First-principles data

amorphous HfO2 with 6.7 OH/nm², reaction O-H* + HfCpCl3 → O-HfCl3* + CpH (HfCpCl3 = trichloro(cyclopentadienyl)hafnium) at a full inhibitor layer of acetylacetone (enol) (bound by Hacac + OH* → C5H7O2* + H2O; 3.3 per nm²), 1.19 nm² cell | r²SCAN+rVV10 (remark: not checked against measurements; a surface atom is drawn up, over an unknown barrier; an unconfirmed saddle; one patch of a glass that a learned potential made) | ETS − E(separated reactants) 1.69 eV | transition-state destabilization by the inhibitor (positive if raised), inhibited minus uninhibited surface at their respective best sites 2.92 eV